{"compound": "an extra La atom in amorphous SiOCN with 11% H", "system": "charge +2, mean over cells' lowest sites", "method": "r2SCAN", "remark": "this method missed its lab check; the glass is a bond-switching model; charge or spin leaves the guest in some cells", "distance from La to its nearest atom [Å]": 2.43}
{"compound": "amorphous Ga2O3 with one added La atom", "system": "charge state +3, averaged over the lowest-energy site in each cell", "method": "r2SCAN", "remark": "this method missed its lab check; a learned potential made the glass", "distance from La to its nearest atom [Å]": 2.30}
{"compound": "Al", "space_group": "Fm-3m, no. 225", "system": "Al-site La at the energy barrier top for 1/6[11-2] shear on (111)", "method": "r2SCAN", "distance from La to its nearest atom (on the site nearest the fault plane) [Å]": 2.952, "distance from La to its nearest atom (far from the fault) [Å]": 2.973, "relaxation volume (far from the fault) [Å³]": 26.8}
{"compound": "Si", "space_group": "Fd-3m", "system": "interstitial La at the 30° Shockley partial, Burgers vector 1/6⟨112⟩, line along ⟨110⟩, glide plane (111), core structure: glide set, with its core atoms paired along the line, one defect per 15.4 Å of line", "method": "r2SCAN", "distance from La to its nearest atom (at the core, charge +1) [Å]": 2.8, "Löwdin charge of La (at the core, charge +1) [e]": 0.27, "distance of its best site from the core's centre (charge +1) [Å]": 0.9, "excess Voronoi volume of its best site in the clean core (charge +1) [%]": 5.3}